Calculated properties

According to r2SCAN+SOC + Boltzmann transport, D1a WNi4 (remark: the same calculation in r2SCAN missed its lab check) has an electron-phonon resistivity at 673 K along [100] of 82.2 μΩ-cm, a ρph along the c axis at 673 K of 47.0 μΩ-cm and an average electrical resistivity over crystal directions at 673 K, phonon scattering only of 65.8 μΩ-cm.